DFT results

With SG4, we obtain for SnPbMg2Se2Te2 (P3m1) (2 + 2 superlattice) an E_f of -0.58 eV atom⁻¹.
Calculations on hexagonal BaCaHg2Ge2 (P-6m2, #187) (SL with (m, n) = (2, 2)) with r2SCAN yield an atomic volume of 27.1 Å³/atom.
Calculations on monoclinic Ba2La2Cu2Se3S3 (Pm, #6) (SL with (m, n) = (1, 1)) with PET-MAD-S 1.6 (machine-learned potential) yield an E_f of -1.92 eV atom⁻¹.
Calculations on orthorhombic Ta4CoNi (Cmme, #67) (SL with (m, n) = (1, 1)) with LAK yield a 589 nm reflectivity of 55.39 %, a refractive index at a wavelength of 589 nm of 3.454, a k at 589 nm of 3.337, a refractive index at a wavelength of 193 nm of 1.722 and a k at 193 nm of 2.470.